First-principles data

Formula; Space group; Case; Functional; Density of states within about 0.2 eV of the Fermi energy [states/eV per atom]
orthorhombic Ag₃CuIn₄; Pmm2, orthorhombic; biaxial ε_∥ = +1.5%, (001) plane; LAK; 0.324